DFT results

| formula | symmetry | system | method | remark | result |
|---|---|---|---|---|---|
| Pb3Sn2SeTe4 | Imm2, #44 | (100)-oriented surface, 8.9 Å film | CHGNet 0.3.0 (machine-learned potential) | - | surface energy per unit area 0.14 J m-2 |
| ordered MgSe0.5Te0.5 | R-3m, #166 | (11-20)-oriented surface, 6.0 Å film | HISS | - | ionization potential 5.11 eV |
| Sc2CuAl | P4/mmm, #123 | neutral Al vacancy defect (VAl), 32-atom cell | DFT (r2SCAN) | - | average outward breathing displacement of the defect's nearest neighbours -0.020 angstrom; displacement d_max of the most displaced host atom 0.092 angstrom |
| Pb4SnSeTe4 | I4mm, #107 | (110)-oriented surface, 9.5 Å film | DFT (PBEsol) | - | surface energy per unit area 0.22 J m-2 |
| In4Ga2P3Sb3 | P1, #1 | neutral Ga vacancy defect (VGa) (next to 3 P and 1 Sb), 36-atom cell, from the pure elements | PET-OMat-S (machine-learned potential) | - | defect formation energy 1.57 eV |
| ordered Ge0.4Si0.6 | I4_1, #80 | - | hybrid DFT (HSE06) | - | computed largest spacing between adjacent energy levels near the Fermi level 1.060 eV; computed energy of the lowest unoccupied state relative to the highest occupied state 1.060 eV |
| CaZn4Ge3 | P4/mmm, #123 | neutral O interstitial (O_i), 32-atom cell | DFT (LDA) | doubtful | mean density of states in a window of roughly ±0.4 eV centred on EF 0.203 states/eV per atom |
| GaBiTe2 | R-3m, #166 | (10-10)-oriented surface, 7.6 Å film | DFT (r2SCAN) | - | surface energy per unit area 0.31 J m-2 |
| Ta2W2S7Te | P1 | - | SCAN+rVV10 | - | mean density of states in a window of roughly ±0.4 eV centred on EF 0.426 states/eV per atom |
| Sr3Cu4Al2 | C2/m, #12 | (110)-oriented surface, 16.0 Å film | DFT (r2SCAN) | - | surface energy per unit area 0.97 J m-2 |
| Nb3WMo6 | P2_1/m, #11 | - | PET-OMAD-S (machine-learned potential) | - | frequency of the lowest Γ-point optical mode (negative values denote imaginary frequencies) 105.4 1/cm |
| PoS | P1 | - | DFT (r2SCAN) | doubtful: it relaxed to a cell whose proportions differ from the given one's by over 8% | computed largest spacing between adjacent energy levels near the Fermi level 0.860 eV; computed energy of the lowest unoccupied state relative to the highest occupied state 0.860 eV |
| Ga3Al4P4As3 | R3m | - | AM05 | - | computed largest spacing between adjacent energy levels near the Fermi level 1.226 eV; computed energy of the lowest unoccupied state relative to the highest occupied state 1.226 eV |
| RbAgS3 | - | (001) thin film, about 10 Å thick (on the ordered crystal's own axes), with Te for the outermost S | sX-LDA | - | computed minimum direct energy gap 1.969 eV |
| Ba2NiO4 | I4/mmm, #139 | (001)-oriented surface, 19.3 Å film | r2SCAN+rVV10 | - | surface energy per unit area 0.51 J m-2 |
| In2Al3PAs4 | R3m | Mg substituting for In (site 2 of 2), 1 in 8 | DFT (PBEsol) | doubtful: the moment doesn't fit the electron count, so bands are partly filled on this k-mesh | cell spin magnetic moment 0.548 μ_B; largest single-site spin moment (m_max) 0.053 μ_B |
| SrZn2Al5 | Immm | - | r2SCAN+D4 | - | cell volume per atom 18.9 Å3/atom |
| IrRhCoAl3 | P4mm, #99 | Ag atom occupying an Ir lattice site (AgIr), 1 in 4 | hybrid DFT (HSE06) | doubtful | energy of substitution 2.59 eV |
| TiVO3 | P21/m | (010) surface, 10.1 Å film | DFT (r2SCAN) | doubtful: the cells may be in different spin or electronic states, so their differences needn't come from the stated change | surface energy per unit area 1.18 J m-2 |
| HfGe2Si3N8 | C2/m, #12 | - | HISS | - | computed largest spacing between adjacent energy levels near the Fermi level 3.207 eV; computed energy of the lowest unoccupied state relative to the highest occupied state 3.207 eV |
| TiAuZnGa | Pmmm | Cu substituting for Zn, 1 in 8 | hybrid DFT (HSE06) | - | mean density of states in a window of roughly ±0.4 eV centred on EF 0.472 states/eV per atom |
| ZrTa2C3 | I4/mmm | (001) surface, 6.8 Å film | r2SCAN+rVV10 | - | workfunction 3.62 eV |
| Ba8Te2SeSI4 | Immm, #71 | - | DFT (LDA) | doubtful: it includes the strain energy of another functional's geometry | formation energy from the elements -1.86 eV per atom |
| SnSi4C3Ge2 | Imm2, #44 | - | optB88-vdW | doubtful: it includes the strain energy of another functional's geometry | formation energy from the elements 0.26 eV per atom |